Simulation summary

Formula, Symmetry, Theory, Remark, Result, experiment
Cd₃(SH)S₂Cl, "Pm, #6", HSE06 hybrid DFT, -, calculated least direct gap 2.74 eV; calculated band gap with spin-orbit coupling 2.72 eV, -
TiH₆C₂P₂O₆, "P6₃, #173", HSE06 hybrid DFT, -, calculated least direct gap 5.08 eV, -
B-type samarium oxide, -, HSE06 hybrid DFT, 4f levels left out, calculated least direct gap 5.41 eV, "Sm2O3 (B-form, C2/m): optical gap = 5.04 eV (film, 298 K, UV absorption edge)"
Y₇H₂O₇F₅, "R3, #146", HSE06 hybrid DFT, -, calculated least direct gap 5.43 eV, -
K₆Li₄O₅, "P222₁, #17", HSE06 hybrid DFT, -, calculated least direct gap 2.63 eV; density 2.29 g/cm³; energy above competing phases 30 meV/atom, -
LiBeB₅As, "Cmce, #64", HSE06 hybrid DFT, -, calculated least direct gap 3.21 eV, -
Sr₃ONF, "P2₁/m, #11", HSE06 hybrid DFT, -, calculated least direct gap 2.73 eV; calculated band gap with spin-orbit coupling 2.72 eV; density 4.72 g/cm³; energy above competing phases 11 meV/atom, -
PdZrO4, Cmmm, HSE06 hybrid DFT, -, calculated least direct gap 1.81 eV, -